gaseous Ru(PhEt)(C4H6)⁺, doublet, cation of: (butadiene)(ethylbenzene)ruthenium | ωB97X-D3(BJ) | shortest Ru-C distance (center to ligand): 2.149 Å | longest Ru-C distance (center to ligand): 2.289 Å | C4H6-Ru-PhEt angle: 162 degrees
gaseous Ru(iPrCp), name: (isopropylcyclopentadienyl)ruthenium | ωB97X-D3(BJ) | shortest Ru-C distance (center to ligand): 2.086 Å | longest Ru-C distance (center to ligand): 2.172 Å
gaseous RuCp(allyl)⁻, doublet, anion of: (allyl)(cyclopentadienyl)ruthenium | ωB97X-D3(BJ) | shortest Ru-C distance (center to ligand): 2.047 Å | longest Ru-C distance (center to ligand): 2.294 Å | Cp-Ru-allyl angle: 158 degrees
gaseous Ru(CO)3(N2)⁻, doublet, anion of: tricarbonyl(dinitrogen)ruthenium | ωB97X-D3(BJ) | shortest Ru-C distance (center to ligand): 1.862 Å | longest Ru-C distance (center to ligand): 1.885 Å | Ru-N distance (center to ligand): 2.028 Å | smallest C-Ru-C angle: 93 degrees | largest C-Ru-C angle: 125 degrees | smallest C-Ru-N angle: 101 degrees